DFT results

| Crystal | Space group | Case | Method | Remark | Result |
|---|---|---|---|---|---|
| K3H2F | Immm | - | SevenNet-l3i5 (machine-learned potential) | without LO-TO splitting | top optical phonon 705 cm-1 |
| SrLa2Ga3 | P4/mmm, #123 | - | vdW-DF3-opt1 | - | calculated band gap 0.00 eV |
| SiO2 | P6322 | +2.4% uniaxial strain along [0001], other dimensions held | HSE06 | - | lowest optical phonon at the zone centre (negative if imaginary) 44.21 cm⁻¹ |
| Ni8Sn | I4/mmm, #139 | -1.5% biaxial strain parallel to (001) | PBEsol+DMFT | - | largest lasting moment of a d shell in the paramagnet 0.228 μB; largest instantaneous moment of a d shell 1.021 μB; mass enhancement of the quasiparticles 1.978 |